First-principles data

monoclinic AuSb4 in P21/c; r²SCAN+rVV10; 5d-projected local density of states at the Fermi level per eV per gold atom 0.15; 5s-projected local density of states at the Fermi level per eV per antimony atom 0.056; 5p-projected local density of states at the Fermi level per eV per antimony atom 0.34
Cs2NpV3F12 in C2/m; r²SCAN+U; 6d-projected local density of states at the Fermi level per eV per neptunium atom 0.030; 5f-projected local density of states at the Fermi level per eV per neptunium atom 0.044; 3d-projected local density of states at the Fermi level per eV per vanadium atom 2.14; 2p-projected local density of states at the Fermi level per eV per fluorine atom 0.067